Computed values

(011)-oriented Cu₂NiSc surface in Pmmn, spin polarization neglected by r2SCAN meta-GGA => surface energy γ 1.72 J m-2
Sc2CoGa in Fm-3m, (111) surface by r2SCAN meta-GGA => surface energy γ 1.73 J m-2
SrHf2ZrN4 in R-3m, (01-15) surface by r2SCAN meta-GGA => surface energy γ 1.48 J m-2
(110)-oriented lithium orthovanadate surface in I-42m by r2SCAN meta-GGA => surface energy γ 0.87 J m-2
(001)-oriented BFHO₄V surface in P2₁2₁2₁ by r2SCAN+U+rVV10 => surface energy γ 0.44 J m-2
(10-11)-oriented OsRe₃Zr₂ surface in R-3 by r2SCAN meta-GGA => surface energy γ 3.03 J m-2
(101)-oriented AsCuGa₂Li₄S₈ surface in P-42m by r2SCAN+rVV10 => surface energy γ 0.68 J m-2
(210)-oriented GeNi₄Sc surface in F-43m, spin polarization neglected by r2SCAN meta-GGA => surface energy γ 1.77 J m-2